DFT results

According to r2SCAN+D3(BJ)-ATM, RbMgInBr6 (space group P312) (on the lattice of RbCdInBr6) has a lowest optical-branch frequency at the BZ center (negative for an imaginary mode) of 40.41 cm⁻¹, an average high-frequency dielectric constant of 2.926, a polarization-averaged long-wavelength refractive index of 1.711 and a Δn (n_e − n_o) of -0.119. At the rev-vdW-DF2+SOC level, CsCl-type zirconium cobalt (remark: not the ground state) shows a magnetization M of 0.27 Bohr magnetons per atom.